Simulation summary

ScAgSn2Se4 (space group P2/m)
functional: HSE06
computed widest gap near the Fermi level: 0.691 eV
computed gap between filled and empty levels: 0.691 eV

La2Rh3ZnGe4 (space group P-4m2), neutral Ge vacancy (site 3 of 3), 30-atom cell
functional: HSE06
density of states within about 0.4 eV of the Fermi level: 0.466 states/eV per atom

Fe2CoNi3 (space group P-3m1)
functional: EAM (force field)
lowest optical phonon at the zone centre (negative if imaginary): 61.25 cm⁻¹

ordered Mg0.25Cd0.75S0.25Te0.75 (space group R3m), (11-20) face, 11.2 Å slab
functional: SCAN+rVV10
ionization energy: 5.7 eV

Sn2MnTe4 (space group C2/m), (100) face, 13.5 Å slab
functional: LDA
net magnetic moment: 0.5 μB/atom

SrCuGe (space group P-6m2), Fe atom occupying a Cu lattice site (Fe_{Cu}), on 1 of 8 sublattice sites
functional: LDA
spin polarisation near the Fermi level: -5.93 %
net spin moment of the cell: 2.418 μB
largest spin moment on one atom: 2.187 μB

FeNi2 (space group I41/amd)
functional: PBEsol
elastic constant C13: 175.2 GPa
elastic constant C33: 299.4 GPa
elastic constant C44: 143.0 GPa
largest spin moment on one atom: 2.672 μB
Poisson's ratio (Hill average): 0.294
longitudinal speed of sound in a polycrystal: 6.332 km/s

cadmium metastannate (CdSnO3) (space group Pnma), Bi atom occupying a Cd lattice site (Bi_{Cd}), on 1 of 8 sublattice sites
functional: SG4
remark: doubtful
substitution energy: 0.4 eV

ScRu2Ga2 (space group P4/mbm)
functional: EV93
density of states within about 0.4 eV of the Fermi level: 0.412 states/eV per atom

Cd2HgSSe2 (space group Cmc21), (010) face, 3.7 Å slab
functional: HSE06
mean distance to the nearest neighbour: 2.509 Å
distance between the film's outermost nuclei: 1.954 Å
shortest distance between two atoms: 2.463 Å

Mg3MoN4 (space group C2/m), (100) face, 9.0 Å slab
functional: HSE06
computed smallest direct gap: 3.497 eV

La2PtCu3Al4 (space group P-4m2), Si atom occupying an Al lattice site (Si_{Al}) (site 2 of 3), on 1 of 16 sublattice sites
functional: r²SCAN
density of states within about 0.4 eV of the Fermi level: 0.580 states/eV per atom

Mn2CoAl (space group P4mm), (110) face, 4.0 Å slab
functional: r²SCAN
remark: doubtful: a reported test of magnetic order or of stability may not show what is said of it
net magnetic moment: 2.3 μB/atom

SrNiGa3 (space group I4mm), (100) face, 8.5 Å slab
functional: r²SCAN
density of states within about 0.2 eV of the Fermi level: 0.581 states/eV per atom

CdSbO2Cl (space group P21/m)
functional: HISS+SOC
computed band gap: 4.0 eV

ordered GeS0.25Se0.25Te0.5 (space group R3m), neutral Ge on the S site (Ge_{S}), supercell of 32 atoms
functional: HSE06
computed gap between filled and empty levels: 0.000 eV

TaNb6C2N5 (space group P-6m2), O atom occupying a N lattice site (O_{N}) (site 1 of 3), O doping level: 6.67%
functional: mBEEF
density of states within about 0.4 eV of the Fermi level: 0.333 states/eV per atom

Sn2SiGe3 (space group P1), neutral Ge vacancy (V_{Ge}) (site 2 of 6), 24-atom host supercell, chemical potentials taken from the elemental phases
functional: BEEF-vdW
remark: doubtful: it includes the strain energy of another functional's geometry
formation energy: 1.5 eV

Hf3SiC (space group Cmcm), (110) face, 9.7 Å slab
functional: SevenNet-l3i5 (machine-learned potential)
surface energy: 1.8 J/m2

Na2CdGeO4 (space group I-4)
functional: MACE-MPA-0 (machine-learned potential)
lowest optical phonon at the zone centre (negative if imaginary): 121.5 cm⁻¹

WPd4 (space group R-3m), (10-11) face, 9.5 Å slab
functional: PBEsol
density of states within about 0.2 eV of the Fermi level: 1.263 states/eV per atom

SrLa2P2N6 (space group P-1), neutral La vacancy, 33-atom cell, from the pure elements
functional: r2SCAN+D4
formation energy: 7.4 eV

SrPtZn (space group Pnma), (010) face, 4.4 Å slab
functional: r²SCAN
work function: 2.5 eV

PdAuO2 (space group P63/mmc), Cu atom occupying an Au lattice site (Cu_{Au}), on 1 of 8 sublattice sites
functional: r2SCAN+SOC
density of states within about 0.4 eV of the Fermi level: 0.569 states/eV per atom